| crystal | system | method | remark | ν̃_harm of the band's lowest-wavenumber component [cm^-1] | harmonic wavenumber of the highest mode in the band [cm^-1] | harmonic frequency ω seen with the IR field perpendicular to the surface plane [cm^-1] | ν̃_harm for in-plane polarised light [cm^-1] |
|---|---|---|---|---|---|---|---|
| α-cristobalite SiO2(101) with 4.9 single silanols per nm² | band of the rock of CH3 bonded to Si (the highest in wavenumber of 3 such; 3 modes per cell) at the reacting site before the step O-SiMe3* + SiCl4 → O-SiCl3* + SiMe3Cl (earlier: SiMe3(NMe2) binds at O-H and loses NMe2 as HNMe2), 1.6 nm² cell | r2SCAN+rVV10 | such values missed their lab check in r2SCAN+rVV10 | 852 | 875 | 875 | 855 |
| β-phase Si3N4 (0001) surface with areal densities of 6.0 NH2/nm² and 6.0 NH/nm² | band of the Si-N stretch of NH2 bonded to Si (mixed with the motion of the slab's own bonds; 6 modes per cell) at the reacting site before the step N-H* + HfBr4 → N-HfBr3* + HBr, 1.5 nm² supercell | r2SCAN+rVV10 | such values missed their lab check in r2SCAN+rVV10 | 825 | 848 | 848 | 833 |